Simulation summary

Crystal  Space group  Case  Method  Result
Sr3IrSb3  C2/m  193Ir Mössbauer spectrum  r2SCAN+rVV10  Ir Mössbauer isomer shift with respect to iridium metal -0.21 mm/s
F2 Fe1 Se2  Cmmm, orthorhombic  -  r2SCAN+rVV10  average Bader charge of Fe 1.61 e; average Bader charge of Se -0.05 e; average Bader charge of F -0.76 e